Computed values

IrAsTe, thin (010)-oriented layer, about 12 Å thick, with Se for the outermost Te by PBEsol -> average nearest-neighbor distance 2.475 Å, distance between the outermost atomic planes 10.33 Å, shortest interatomic distance between a substituted site and the remainder of the film 2.501 Å